Calculated properties

Formula; System; Functional; Density [g/cm³]; Mean distance to the nearest neighbour [Å]; Shortest distance from Pt to its first shell of neighbours [Å]; Longest distance from Pt to its first shell of neighbours [Å]; Strain normal to the (110) plane [%]
L12 PtCu3; biaxially strained by -1% in the (110) plane; DFT-r2SCAN; 12.93; 2.579; 2.579; 2.633; 1.053